Calculated properties

compound; system; functional; remark; TS energy relative to separated reactants [eV]; reaction barrier from the adsorbed state [eV]; ΔETS, inhibited minus uninhibited surface, each at its best site [eV]
clean copper (111) surface; "reaction Ru(EtCp)2 → Ru(EtCp)* + EtCp* (Ru(EtCp)2 = bis(ethylcyclopentadienyl)ruthenium) at a full inhibitor layer of benzenethiol (bound by PhSH → C6H5S* + ½ H2; 5.4 per nm²), lateral cell area: 1.48 nm²"; rev-vdW-DF2//r2SCAN+rVV10; "not checked against measurements; a surface atom is drawn up, over an unknown barrier; from a constrained structure, not a true saddle"; 3.29; 3.86; 3.19